Computed values

r2SCAN+rVV10 run on IrZn2Ge (P63/mmc), (0001) surface, 4.1 Å film (remark: doubtful) finished: work function = 3.63 eV
DFT-LDA run on hexagonal InZr2 (No. 194), (11-20) surface, film 10.0 angstroms in thickness finished: work function = 4.31 eV
BEEF-vdW run on RhCo4 (I4/mmm), (001) surface, 8.7 Å film finished: work function = 4.61 eV
r2SCAN meta-GGA run on ZrCrB (P4/nmm), (001) surface, 13.4 Å film finished: work function = 3.65 eV
r2SCAN meta-GGA run on orthorhombic PtNbSi (No. 62), (1 1 0) surface, film 9.8 angstroms in thickness finished: work function = 4.43 eV
HSE06 hybrid DFT run on orthorhombic GaTi3O (No. 63), (1 1 0) surface, film 5.9 angstroms in thickness finished: work function = 3.55 eV
vdW-DF3-opt1 run on orthorhombic SnWS4 (No. 59), ultrathin sheet, 1 monolayer finished: work function = 6.08 eV
r2SCAN meta-GGA run on Ta4Ga2C (Pbam), (100) surface, 3.6 Å film finished: work function = 4.15 eV
HSE06 hybrid DFT run on trigonal Ag2RhMg3 (No. 164), (10-10) surface, film 7.8 angstroms in thickness finished: work function = 3.80 eV
DFT (PBEsol) run on monoclinic La2C2O (No. 15), (0 1 0) surface, film 6.4 angstroms in thickness finished: work function = 1.96 eV
DFT (PBEsol) run on BaSr2Fe2O6 (I4/mmm), (101) surface, 7.6 Å film (remark: not the ground state) finished: work function = 3.42 eV
r2SCAN meta-GGA run on Cu3YSr2O6, thin (101)-oriented layer, ca. 11 Å thick, in the ordered crystal's own setting, outermost Cu sites occupied by Zn (remark: doubtful) finished: work function = 3.27 eV
DFT-LDA run on cubic AlCuRhSc (No. 216), (1 1 0) surface, film 8.7 angstroms in thickness finished: work function = 4.16 eV
r2SCAN meta-GGA run on tetragonal La2Mg3Ba (No. 123), (1 1 0) surface, film 11.3 angstroms in thickness finished: work function = 2.80 eV
DFT (PBEsol) run on Sn2Ir2Mg, thin (10-10)-oriented layer, ca. 12 Å thick, in the ordered crystal's own setting, outermost Ir sites occupied by Ru finished: work function = 4.44 eV
HSE06 hybrid DFT run on monoclinic Al3Ga8 (No. 12), (1 0 0) surface, film 8.5 angstroms in thickness (remark: doubtful: the cells may differ in a second way, such as a distortion that only some of them made, so their differences needn't come from the stated change) finished: work function = 4.34 eV
r2SCAN meta-GGA run on monoclinic Zn6AuPt2 (No. 12), (0 1 0) surface, film 3.8 angstroms in thickness finished: work function = 4.14 eV
HSE06 hybrid DFT run on CoPd4Al5 (P4/mmm), (101) surface, 5.8 Å film (remark: doubtful) finished: work function = 4.25 eV
r2SCAN+SOC run on rhombohedral IrRu4 (No. 166), (10-11) surface, film 4.6 angstroms in thickness finished: work function = 4.99 eV
OFR2 run on hexagonal ordered CaMg1.5Zn0.5 (No. 194), (10-10) surface, film 15.9 angstroms in thickness finished: work function = 3.12 eV
DFT (PBEsol) run on tetragonal Rh2CeGe2 (No. 139), (1 0 0) surface, film 6.2 angstroms in thickness finished: work function = 3.98 eV
GAM run on AlCo2Si, thin (110)-oriented layer, ca. 8 Å thick, in the ordered crystal's own setting, outermost Al sites occupied by In (remark: doubtful) finished: work function = 4.42 eV
r2SCAN meta-GGA run on tetragonal InPd2Th2 (No. 127), (1 0 0) surface, film 15.6 angstroms in thickness finished: work function = 3.16 eV
DFT (PBEsol) run on CoAgAl2 (P-3m1), (10-10) surface, 9.8 Å film finished: work function = 4.24 eV
r2SCAN+SOC run on rhombohedral PdPtLa2 (No. 166), (11-20) surface, film 6.3 angstroms in thickness finished: work function = 3.00 eV
BEEF-vdW run on orthorhombic Ni4Ru (No. 71), (0 1 0) surface, film 5.3 angstroms in thickness (remark: doubtful) finished: work function = 5.12 eV
DFT-LDA run on CoIr4, thin (0001)-oriented layer, ~11 Å thick ({111} of the parent cubic lattice), outermost Ir replaced by Pt finished: work function = 5.97 eV
DFT (PBEsol) run on IrTa, thin (101)-oriented layer, ~11 Å thick ({210} of the parent cubic lattice), outermost Ir replaced by Co finished: work function = 4.64 eV
HSE06 hybrid DFT run on Sn2ZnY, thin (100)-oriented layer, slab thickness of about 9 Å finished: work function = 3.89 eV
DFT (PBEsol) run on monoclinic CuNi8Co4 (No. 12), (1 0 0) surface, film 7.7 angstroms in thickness finished: work function = 4.55 eV
r2SCAN+SOC run on SrAuZn3 (I4mm), (100) surface, 6.4 Å film finished: work function = 3.32 eV
vdW-DF3-opt2 run on monoclinic Ni2PdGe2 (No. 6), (0 1 0) surface, film 12.9 angstroms in thickness finished: work function = 4.93 eV